Task: estimate the HSE06 on r2SCAN geometries result for a Zn atom (bonded to 4 O at 1.87 to 2.13 Å) in InGaZnO₄ (amorphous) (pristine, quenched model 8) (remark: such values missed their lab check; a learned potential made the glass).
Answer: nuclear quadrupole coupling constant C_Q of ⁶⁷Zn 29.6 MHz